Computed values

tetragonal Al1 La2 O6 Sc1 in P4/mmm (at a pressure of 2 GPa) was studied in DFT (PBE), where its electron effective mass equals 0.64 electron masses.
Within DFT (PBEsol), GeTi3O8 in P312 (-1.5% uniaxial strain along [0001]) is found to have an electron effective mass of 1.49 electron masses.
orthorhombic Ge1 O8 Si3 in Cmmm (+1.6% (001) biaxial strain) was studied in DFT (PBEsol), where its electron effective mass equals 0.41 electron masses.
rhombohedral Li2 Nb1 O6 Ta1 in R3 (+0.8% (0001) biaxial strain) was studied in AM05, where its electron effective mass equals 1.21 electron masses.
Within DFT (PBE), monoclinic In2 N6 Sc3 Y1 in C2/m is found to have an electron effective mass of 0.31 electron masses.
Within DFT-LDA, orthorhombic Hg4 Pb1 S5 in Imm2 (+2% biaxial strain parallel to (100), zero out-of-plane strain) is found to have an electron effective mass of 0.41 electron masses.
rhombohedral Ga2 In1 O6 Sc1 in R3 was studied in mBJ, where its electron effective mass equals 0.39 electron masses.
Within GFN1-xTB (tight binding), monoclinic Ge1 Si1 in P21/m (+2.4% biaxial strain parallel to (001), zero out-of-plane strain) (remark: doubtful: the gap is so narrow that the bands may be inverted) is found to have an electron effective mass of 0.19 electron masses.
Within r2SCAN meta-GGA, tetragonal Cu2 Ge1 Pb1 S4 in I-4 (+2.4% biaxial strain parallel to (001), zero out-of-plane strain) (remark: doubtful) is found to have an electron effective mass of 0.52 electron masses.
titanium dioxide-B (+3.6% strain applied along the [001] axis) was studied in AM05, where its electron effective mass equals 1.69 electron masses. In the lab, unstrained TiO2 (anatase, I41/amd) shows an electron mass of 1 m_e (single crystal).
tetragonal Ba2 O6 Pb1 Zr1 in P4/mmm (-1.2% (001) biaxial strain) was studied in rSCAN, where its electron effective mass equals 0.23 electron masses.
löllingite (iron diarsenide) was studied in DFT (PBE) (remark: doubtful: the gap is so narrow that the bands may be inverted), where its electron effective mass equals 1.37 electron masses.
Within PW91, wurtzite zinc oxide in P63mc (+1% strain applied along the [1-100] axis) is found to have an electron effective mass of 0.16 electron masses. Experimentally, unstrained ZnO (P63mc) has an electron mass of 0.28 m_e (density-of-states).
Within DFT (PBE), rhombohedral B6 Ba2 Cd1 O12 in R-3 (shear strain of +3% between the [1-100] and [0001] directions) is found to have an electron effective mass of 0.59 electron masses.
Within DFT (PBE), cubic Ba2 Ca1 O6 Te1 in Fm-3m (at a pressure of 3 GPa) is found to have an electron effective mass of 0.48 electron masses.
tetragonal Ba2 Bi1 O6 V1 in I4/m was studied in DFT (PBEsol) (remark: doubtful), where its electron effective mass equals 2.10 electron masses.
Within DFT (PBE), monoclinic Hg2 Te3 Zn1 in C2 is found to have an electron effective mass of 0.23 electron masses.
Within r2SCAN meta-GGA, Sc4GaN5 in I4/mmm is found to have an electron effective mass of 0.26 electron masses.
tetragonal Ca1 O6 Sr1 Zr2 in P4/mmm was studied in DFT (PBE), where its electron effective mass equals 0.49 electron masses.
SrCaTi2O6 in P4mm was studied in DFT-LDA (remark: doubtful), where its electron effective mass equals 0.57 electron masses.
Within PBEsol+D3, trigonal Se1 Te1 Zn2 in P3m1 is found to have an electron effective mass of 0.10 electron masses.
Within GLLB-SC, monoclinic As1 Li2 P1 S6 in Cm (+2% (100) biaxial strain) is found to have an electron effective mass of 2.45 electron masses.
monoclinic Ca2 Ga1 O6 V1 in P21/c (keeping the Ca2InVO6 lattice) was studied in DFT (PBE) (remark: doubtful), where its electron effective mass equals 0.84 electron masses.
Within PW91, monoclinic Al1 In1 O3 in Cm is found to have an electron effective mass of 0.25 electron masses.